Simulation summary

Y-substituted m-phase HfO2 (P21/c) with an Y cation fraction of 12.5% and a compensating O-vacancy fraction of 3.12%, in-plane lattice fixed to the polar phase's (001) plane at -2% biaxial strain, most stable orientation of this phase, one Hf28Y4O62 special quasirandom structure by r2SCAN+rVV10 -> mean atomic charge of Y from Bader analysis 2.23 e, mean atomic charge of Hf from Bader analysis 2.71 e, mean atomic charge of O from Bader analysis -1.37 e
hafnium dioxide (Pca21, no. 29), polar orthorhombic structure with a > c > b, pulled along [100], all other stress components relaxed to zero by PBEsol -> tensile stress (true) at 1% extension 3.20 GPa, tensile stress (true) at 2.5% extension 7.59 GPa, tensile stress (true) at 3.8% extension 10.7 GPa, tensile stress (true) at 4.4% extension 11.8 GPa, tensile stress (true) at 5% extension 12.8 GPa, tensile stress (true) at 5.6% extension 13.0 GPa
the reaction H2* → 2 H* on Si-terminated IrSi(011) (axes b < a < c) precovered with 15.3 Si per nm², 1.57 nm² cell by harmonic transition-state theory on rev-vdW-DF2 (remark: this method missed its lab check on clean surfaces' barriers; the layer is metastable) -> log₁₀ of the surface reaction probability per collision from the gas phase at 300 °C -6.4
Ta2AlC (P63/mmc, no. 194), vanadium diffusing by the vacancy mechanism, substitutional on the Al site, paired with V_Al by optB86b-vdW on r2SCAN geometries -> magnetic moment of V at the transition state 0 μ_B
Ge(001)-(2×1):H, reaction SiH3CH3(g) + H* → SiH2CH3* + H2(g) (exchange with a surface group; the two bonds swap partners) at a surface Sn atom next to Ge, lateral cell area of 2.56 nm² by rev-vdW-DF2//r2SCAN+rVV10 (remark: not checked against measurements) -> ΔE_ads before reaction (negative if bound) -0.24 eV, E_rxn (separated products vs. separated reactants) -0.44 eV, pre-desorption reaction energy, from separated reactants to adsorbed products -0.47 eV, energy cost of desorbing the gaseous product from the surface 0.02 eV
•N≡Ga3 center near the interface of HfO2 on GaN(0001), 1.2 Å into the GaN from interface 2, the N face, (000-1), of GaN against HfO2, total charge 0, reaction: N• + H2 → N-H + H by HISS (remark: one path at one site in one model; the released atom ends up bonded, not free; the products have a lower arrangement; not checked against measurements) -> relative energy of the final state (zero: separated neutral dangling bond and H2 gas molecule) -1.40 eV
zinc-blende carborundum, Si interstitial, 3C polytype, charge 0, C2v symmetry, local vibrational mode: the 2nd highest of 4, mostly of atoms other than the defect's Si by RPBE at r2SCAN's lattice (remark: may lie within the host's longitudinal optical band) -> harm. freq. 981 cm⁻¹
perovskite SrZrO3:Zn,La (1 Zn_Zr + 2 La_Sr per 8 f.u.), zero-stress geometry in P1, lowest-energy atomic arrangement found, axes chosen so that apc ≤ bpc ≤ cpc by r2SCAN+rVV10 (remark: not checked against measurements; includes local shifts around the defects) -> mean polar off-centring of zirconium along the a axis 0.002 angstrom, site-averaged Zr polar displacement δb 0.010 angstrom, avg. Zr polar shift ∥ c 0.010 angstrom
ZnO (P63mc), wurtzite structure, in biaxial tension in (10-10), equal strains in the plane, free along its normal by RPBE -> mean in-plane true stress σ∥ (biaxial ε = 0.8%) 1.39 GPa, mean in-plane true stress σ∥ (biaxial ε = 2%) 3.49 GPa, mean in-plane true stress σ∥ (biaxial ε = 4%) 6.85 GPa, mean in-plane true stress σ∥ (biaxial ε = 6%) 9.98 GPa, mean in-plane true stress σ∥ (biaxial ε = 8%) 12.7 GPa, mean in-plane true stress σ∥ (biaxial ε = 10%) 15.0 GPa
TaC (Fm-3m), free-standing 0.79 nm diameter [110] nanowire, 14 atoms per repeat, as Ta7C7, 300 K, current along the wire by PBEsol on rescaled r2SCAN geometries (remark: not checked against measurements; functionals differ widely on its moments) -> ballistic conductance for a Fermi level shift of -0.2 eV 3.72 G₀, ballistic conductance for a Fermi level shift of -0.1 eV 4.38 G₀, ballistic conductance for a Fermi level shift of +0.1 eV 5.46 G₀, ballistic conductance for a Fermi level shift of +0.2 eV 4.57 G₀
a-Ta2O5 with 4.7 OH/nm², reaction O-H* + O-AlCl2* → (O)2AlCl* + HCl (later ligand exchange; following O-H* + AlCl3 → O-AlCl2* + HCl; the grafted Al is bonded to one O and two OH of the surface), lateral cell area of 1.27 nm² by HSE06-D3(BJ)//r2SCAN+rVV10 (remark: not checked against measurements; one patch of a glass that a learned potential made) -> overall reaction energy, products separated 1.47 eV, surface reaction energy excluding product desorption 1.13 eV, energy cost of desorbing the gaseous product from the surface 0.35 eV
amorphous In-Ga-Zn oxide (In:Ga:Zn = 3:1:1), O atom (bonded to 2 In and 1 Ga; 4.00 Å from the defect) at an O vacancy holding one H (charge +1; as H on metal; the missing O was bonded to 3 In; nearest metals In at 2.0 Å, In at 2.1 Å, In at 2.3 Å, Zn at 2.8 Å and Ga at 3.3 Å) by HSE06 on r2SCAN geometries (remark: such values missed their lab check; a learned potential made the glass; includes a lasting rearrangement of the glass) -> ¹⁷O quadrupolar coupling constant C_Q 5.48 MHz